Task: estimate the r²SCAN ΔSCF on r²SCAN+rVV10 geometries result for a surface O atom (bonded to Si, and to Zn of the adsorbate; 0.4 Å below the adsorbate-free surface's top heavy atom) beside the adsorbed product of the step O-ZnCl* + H → O-Zn* + HCl (earlier: ZnCl2 binds at O-H and loses Cl as HCl) on α-cristobalite SiO₂ (101) with silanol number α_OH = 4.9 nm⁻² (single silanols) (surface concentration Γ = 0.61 nm⁻²) (remark: its lab check passed, but had no case like this; the product may have lower forms).
Answer: core-level O 1s binding energy (from the vacuum level of the adsorbate-free surface, calibrated to one measured line) 536.35 eV, core-level O 1s binding-energy shift (relative to the substrate's own line) -1.62 eV, initial-state part of the O 1s shift (relative to the substrate's own line) -1.01 eV and final-state (screening) part of the O 1s shift (relative to the substrate's own line) -0.61 eV

Task: estimate the PBEsol on rescaled r²SCAN geometries result for B bound to the Ni vacancy in Ni₂Al₃ (P3̄m1) (remark: not checked against measurements; the lowest interstitial has a host atom off its site, which may take a high barrier to reach; in the undisturbed crystal it would dissolve less, bind to vacancies more strongly and perhaps move faster).
Answer: log10 of the vacancies per host atom needed to trap half of the B (100 °C) -15.9, log10 of the vacancies per host atom needed to trap half of the B (400 °C) -8.7 and log10 of the vacancies per host atom needed to trap half of the B (800 °C) -5.3

Task: estimate the DFT (r2SCAN) result for the recoil ejection of H2O from the surface of fluorinated monoclinic HfO2(001), with 7.6 bridging F per nm², then modified (added HF: 5.7 per nm²) (whole H₂O group kicked along the outward surface normal, 1 O–Hf bond to the surface, group's O atom 0.31 Å below the topmost atom, 1.06 nm² cell, 0 K).
Answer: length of its O-Hf bond to the surface (before the kick) 2.26 Å, mean O-H bond length within the group (before the kick) 0.98 Å, total Bader charge of the group (before the kick) 0.08 e, Bader charge of the kicked O (before the kick) -1.30 e and mean Bader charge of the Hf bonded to it (before the kick) 2.72 e

Q: What does r²SCAN+rVV10 on rescaled rev-vdW-DF2 geometries give for near-surface O out-diffusion in Ti(0001) (O_sub → O_ads at 1.9 atoms nm⁻², minimum-energy sites, subsurface site taken within the first 2.15 Å) (remark: the same calculation in rev-vdW-DF2 missed its lab check; magnetic, but relaxed without spin)?
A: The overall barrier (without zero-point energy) is 0.93 eV.

Task: estimate the r²SCAN+rVV10 result for a short-circuited Ag(001)/PbZr₀.₅Ti₀.₅O₃(001)/Ag(001) capacitor with a tetragonal P4mm film (16 cation planes thick, ending in (Zr,Ti)O2 below and PbO above, ordered alloy, fcc Ag strained to fit the film, single domain, polarized away from the top interface, planes counted from the interface that the polarization points away from) (remark: not checked against measurements; an interface reacted).
Answer: out-of-plane polar cation-anion offset in cation plane 1 0.73 Å, out-of-plane polar cation-anion offset in cation plane 2 0.31 Å, out-of-plane polar cation-anion offset in cation plane 3 0.41 Å, out-of-plane polar cation-anion offset in cation plane 4 0.30 Å, out-of-plane polar cation-anion offset in cation plane 5 0.42 Å and out-of-plane polar cation-anion offset in cation plane 6 0.31 Å

Task: estimate the hybrid DFT (HSE06) result for the silicon–hydrogen complex (Si(La)–Hᵢ) in hexagonal La₂O₃ (charge +1, spin 1/2, about C1 symmetry, nucleus: La with 7 O at 2.33 to 2.80 Å and 1 H at 2.79 Å, with the most spin) (remark: this charge is never the stable one; probably depends on the cell's size).
Answer: net spin on the atom (in its Voronoi cell) 0.146 electrons, net s spin on the atom (in its PAW sphere) 0.002 electrons, net p spin on the atom (in its PAW sphere) 0.007 electrons, net d spin on the atom (in its PAW sphere) 0.053 electrons and net f spin on the atom (in its PAW sphere) 0.012 electrons

Q: What does r²SCAN on r²SCAN+rVV10 geometries give for the adsorbed product of the step N-H* + TiCl4 → N-TiCl3* + HCl on AlN(10-10), with one NH2 on each top Al and one H on each top N (coverage 1.08 per nm²) (remark: the product may have lower forms)?
A: The shift of the vacuum level by the adsorbate (relative to the adsorbate-free surface) is 2.31 eV.

Task: estimate the DD-r²SCAN result for the magnesium–magnesium complex (Mg(B)–Mg(B)) in cubic BN (most stable configuration of each charge state) (remark: the pair may not be bound; not checked against measurements).
Answer: transition level above valence band (-1/-2) 2.24 eV, pressure coefficient of the transition level's height above the valence band (-1/-2) 4 meV/GPa and pressure coefficient of the transition level's depth below the conduction band (-1/-2) 0 meV/GPa

Task: estimate the r²SCAN on HSE06 geometries result for the aluminum–nitrogen complex (Al(Si)–N(O)) in zircon-type HfSiO₄ (charge +3, spin 1/2, about C1 symmetry, nucleus: N with 1 O at 1.16 Å, part of the defect and with the most spin) (remark: in a test radical the isotropic part was over 25% off the all-electron value).
Answer: isotropic ¹⁴N hyperfine coupling a 35.2 MHz and axial ¹⁴N hyperfine coupling b (A∥ = a + 2b) 42.6 MHz

Task: estimate the binary-encounter-Bethe (BEB) theory on Hartree-Fock orbitals with an ωB97M-V threshold result for gaseous AsH(OMe) (name: hydrido(methoxo)arsenic) (remark: this method missed its lab check).
Answer: peak total electron-impact ionization cross section 8.38 Å²

Q: What does hybrid DFT (HSE06) give for the gallium–vacancy complex (Ga(Al)–Vac(Al)) in sapphire (Al₂O₃) (charge -2, spin 1/2, about C1 symmetry, nucleus: Ga with 6 O at 1.81 to 2.19 Å, part of the defect, 4.13 Å from the atom with the most spin) (remark: the isotropic part lacks core polarization)?
A: The isotropic ⁶⁹Ga hyperfine coupling a is -2.32 MHz and the axial ⁶⁹Ga hyperfine coupling b (A∥ = a + 2b) is 0.30 MHz.

Task: estimate the rev-vdW-DF2 result for the conversion of surface-bound Me-amd and HCOOH into surface-bound HMe-amd and HCOO on cobalt (0001) (HMe-amd: N,N'-dimethylacetamidine, Me-amd: N,N'-dimethylacetamidinate) (remark: not checked against measurements).
Answer: reaction energy (each species adsorbed separately) -0.44 eV

Task: estimate the DFT-PBEsol result for the band of the N-H stretch of weakly hydrogen-bonded NH bonded to two Si (2 modes per cell) at the reacting site after the step N-H* + N-Hf(NH2)3* → (N)2Hf(NH2)2* + NH3 (earlier: HfCl4 binds at N-H and loses Cl as HCl, then NH3 replaces the grafted group's Cl with NH2, releasing HCl (three times)) on β-Si₃N₄(0001) with 6.0 NH₂/nm² and 6.0 NH/nm² (1.5 nm² surface cell) (remark: the product may have lower forms).
Answer: mean length of the stretching bonds 1.033 Å

Q: What does r²SCAN+rVV10 on rescaled rev-vdW-DF2 geometries give for F migration (outward) at ZrSi₂(021) (Si termination) (axes c < a < b, the most weakly bound atom of an adsorbed layer of 4.9 F atoms/nm² (3 per cell), with the others left on the surface, from its most stable site up to 2.58 Å deep to that on the surface) (remark: not checked against measurements; metastable, as a structure with another adatom moved lies lower; the saddle leads to a state with another adatom moved; not the effective barrier, as the route passes a lower minimum that would trap the atom)?
A: The energy of the saddle point relative to the starting site (without zero-point energy) is 0.88 eV.

Task: estimate the hybrid DFT (HSE06) result for La on Hf's site in HfZrO4 (Pc) (net spin 3 μB at charge +2 and 2 μB at charge +1) (remark: the same atoms are lower as another defect; the spin is unsure; the host also self-traps holes; such barriers missed their lab check, and real ones can be far lower).
Answer: classical capture barrier from the configuration-coordinate curves (hole capture at charge +1) 0.10 eV

Q: What does r²SCAN+rVV10 with HSE06 band edges give for a tin dopant on a tellurium site (Sn(Te)) in ordered Mg₀.₇₅Cd₀.₂₅Te (P4̄3m) (alloy with ordered site occupancies) (remark: spin-orbit coupling matters here, and is left out; an unsure finite-size correction; the host's gap may be too narrow)?
A: The transition level above valence band (+4/+2) is 0.40 eV and the transition level below conduction band (+4/+2) is 2.35 eV.

Q: What does r²SCAN on HSE06 geometries give for Al on Ga's site next to Ca on Ga's site in wurtzite GaN (P63mc) (charge 0, spin 1/2, about C1 symmetry, nucleus: Ca with 4 N at 2.20 to 2.26 Å, part of the defect, 2.26 Å from the atom with the most spin) (remark: the isotropic part lacks core polarization)?
A: The isotropic ⁴³Ca hyperfine coupling a is -1.42 MHz and the axial ⁴³Ca hyperfine coupling b (A∥ = a + 2b) is -6.35 MHz.

Task: estimate the transition-state theory with Eckart tunneling on r²SCAN-D4//ωB97X-D3(BJ) result for the gas-phase abstraction Rh(EtCp)(cod) + H → Rh(cyclo[CH2CH2CHCHCH2CHCHCH])(EtCp) + H2 (cod: 1,5-cyclooctadiene) (remark: not checked against measurements).
Answer: log10 of the rate constant in cm³ molecule⁻¹ s⁻¹ (100 °C, high-pressure limit) -9.0, log10 of the rate constant in cm³ molecule⁻¹ s⁻¹ (200 °C, high-pressure limit) -9.2, log10 of the rate constant in cm³ molecule⁻¹ s⁻¹ (300 °C, high-pressure limit) -9.4 and log10 of the rate constant in cm³ molecule⁻¹ s⁻¹ (400 °C, high-pressure limit) -9.5

Q: What does r²SCAN+rVV10 give for the reaction Si-H + HBr → Si-Br + H2 of one molecule with one Si-H bond in Si₅₂N₅₆H₁₆ supercell representing Si-rich amorphous SiN:H with 13 at% H (mean of representative bonds, n = 3) (remark: this method missed its lab check on reaction energies; the glass is a bond-switching model)?
A: The reaction energy (from the free gas and the empty glass, with the by-product removed to the gas, negative if favourable) is -0.46 eV.

Task: estimate the r²SCAN+rVV10 result for Si₀.₅Ge₀.₅(100) p(2×2) buckled-dimer surface with 6.5 HF nm⁻² adsorbed on the initially clean surface (1.23 nm² supercell) (remark: a rebuilt layer, which a real surface needn't reach; from a provisional projection; one random arrangement of the alloy).
Answer: mean H-Si ICOHP (added H bonded to 1 Si) -6.13 eV and mean H-Si bond order ICOBI (added H bonded to 1 Si) 0.94

Q: What does DFT (r2SCAN) give for an In atom (bonded to 6 O; 3.83 Å from the defect) at interstitial H (charge -1; as H on metal; nearest metals In at 1.7 Å, Zn at 2.2 Å, Ga at 3.0 Å, In at 3.1 Å and In at 3.5 Å) in amorphous mixed oxide of indium, gallium and zinc in the atomic proportions 10:1:1 (remark: not checked against measurements; a learned potential made the glass; usually not the lowest form at this charge; includes a lasting rearrangement of the glass; without the cell's charged background, about 0.2 eV higher per unit of positive charge; with the core hole its sign may differ)?
A: The initial-state In 1s binding-energy shift (relative to its element's mean in the defect-free film) is -0.05 eV and the initial-state In 1s binding-energy shift (relative to the same atom without the defect) is -0.03 eV.

Task: estimate the harmonic transition-state theory on optB88-vdW//rev-vdW-DF2 result for the reaction HCOOH* → CHOH* + O* on Ru(10-15) precovered with 1.2 dmbd per nm² (1.69 nm² cell, dmbd: 2,3-dimethylbutadiene) (remark: the same calculation in rev-vdW-DF2 missed its lab check on clean surfaces' barriers; an adsorbed state may be short-lived).
Answer: log10 of the forward rate constant in s⁻¹ (200 °C) 5.8, log10 of the forward rate constant in s⁻¹ (300 °C) 7.1 and log10 of the forward rate constant in s⁻¹ (400 °C) 8.0

Task: estimate the LAK on r²SCAN geometries result for an O atom (bonded to 2 Ga and 1 Zn; 3.34 Å from the defect) at an O vacancy with one H 2.3 Å away (charge -1; as H on metal; the missing O was bonded to 2 In and 2 Zn; the metals nearest to the vacant site are Zn at 1.6 Å, In at 1.8 Å, Zn at 1.9 Å, In at 2.3 Å and Ga at 3.4 Å) in amorphous InGaZnO4 (cooled at 270 K/ps) (remark: such values missed their lab check; a learned potential made the glass; it may ionize in a larger cell; metals trap two of the electrons, and in HSE06 such forms are almost never as stable as charge +1).
Answer: quadrupole coupling C_Q of ¹⁷O 5.26 MHz

Task: estimate the r²SCAN+rVV10 result for the TaN/o-Hf₀.₅Zr₀.₅O₂/TaN stack in short circuit ((001)-oriented Pca2_1 film, Ta-terminated (111) electrodes) (8 cation planes thick, ordered alloy, rock-salt TaN strained to fit the film, abrupt single-domain model, polarization counted from cubic fluorite, with 1/2 H added for each outermost cation at its top interface, polarized away from the top interface, planes counted from the interface that the polarization points away from) (remark: not checked against measurements).
Answer: out-of-plane polar cation-anion offset in cation plane 2 0.31 Å, out-of-plane polar cation-anion offset in cation plane 3 0.32 Å, out-of-plane polar cation-anion offset in cation plane 4 0.33 Å, out-of-plane polar cation-anion offset in cation plane 5 0.33 Å, out-of-plane polar cation-anion offset in cation plane 6 0.33 Å and out-of-plane polar cation-anion offset in cation plane 7 0.33 Å